DFT results

With r²SCAN, we obtain for Nb₂C [P3̄m1, no. 164] (at a (0001) biaxial strain of -1%) a mean density of states in a window of roughly ±0.4 eV centred on E_F of 0.393 states/eV per atom. With GGA-PBE, we obtain for the Ni_Pd defect in PdPtSi₂ [Pmn2₁, no. 31] (substitution level 1/8) a mean density of states in a window of roughly ±0.4 eV centred on E_F of 0.287 states/eV per atom. Calculations on the Zn_Al defect (4-fold site) in Al₄Sr [I4/mmm, no. 139] (substitution level 1/20) with WC yield a mean density of states in a window of roughly ±0.4 eV centred on E_F of 0.275 states/eV per atom. With LAK, we obtain for the As_B⁰ defect in In₂BP₂As [I4̄m2, no. 119] (cell size N_atoms = 30) (remark: doubtful) a mean density of states in a window of roughly ±0.4 eV centred on E_F of 0.207 states/eV per atom. With r²SCAN, we obtain for As substituting for Si in FeB-type TiSi [Pnma] (1 in 16) a mean density of states in a window of roughly ±0.4 eV centred on E_F of 0.388 states/eV per atom. With optB88-vdW, we obtain for the Zr_Pt⁰ defect in PtZrSe₃Te [P3m1, no. 156] (cell size N_atoms = 24) a mean density of states in a window of roughly ±0.4 eV centred on E_F of 0.253 states/eV per atom. With GGA-PBEsol, we obtain for the As_Mg⁰ defect (site 3 of 7) in InMg₁₀As [Amm2, no. 38] (cell size N_atoms = 36) a mean density of states in a window of roughly ±0.4 eV centred on E_F of 0.411 states/eV per atom. Calculations on Ti₃CN₂ [P3̄m1, no. 164] with r²SCAN yield a mean density of states in a window of roughly ±0.4 eV centred on E_F of 0.356 states/eV per atom.